We ran DFT-LDA on neutral Pt$_{Rh}$ in RhPtGe in #216 (24-atom host supercell, chemical potentials taken from the elemental phases) (remark: doubtful: it includes the strain energy of another functional's geometry) and found that its E$_{form}$ is -0.03 eV. We ran PET-OMAD-S (machine-learned potential) on neutral Pt$_{Pd}$ in Ti$_{2}$MnPt$_{2}$PdAl$_{2}$ in #115 (32-atom host supercell, chemical potentials taken from the elemental phases) and found that its E$_{form}$ is -0.33 eV. We ran DFT-LDA on neutral V$_{Bi}$ in Sc$_{4}$InBiN$_{2}$ in #187 (32-atom host supercell, chemical potentials taken from the elemental phases) (remark: doubtful: it includes the strain energy of another functional's geometry) and found that its E$_{form}$ is 1.43 eV. We ran GGA-PBEsol on neutral V$_{Al}$ in ordered PdIn$_{0.75}$Al$_{0.25}$ in #146 (32-atom host supercell, chemical potentials taken from the elemental phases) (remark: doubtful) and found that its E$_{form}$ is 2.81 eV. When neutral v$_{V}$ in BaV$_{2}$O$_{6}$ in #12 (27-atom host supercell, chemical potentials taken from the elemental phases) is calculated with r²SCAN (remark: doubtful: it includes the strain energy of another functional's geometry), the E$_{form}$ is 11.54 eV. We ran TM on neutral Sn$_{Si}$ (site 4 of 15) in ordered Sn$_{0.0625}$Si$_{0.9375}$ in #8 (tin-rich, 48 atoms/cell) (remark: doubtful: it includes the strain energy of another functional's geometry) and found that its E$_{form}$ is 0.41 eV. We ran r²SCAN on neutral V$_{Ti}$ (8-fold site) in Ti$_{3}$Bi in #5 (titanium-rich, 32 atoms/cell) and found that its E$_{form}$ is 1.01 eV. We ran rVV10 on neutral V$_{In}$ (site 1 of 5) in ordered In$_{0.625}$Ga$_{0.375}$Se$_{0.5}$S$_{0.5}$ in #156 (48-atom host supercell, chemical potentials taken from the elemental phases) and found that its E$_{form}$ is 2.00 eV.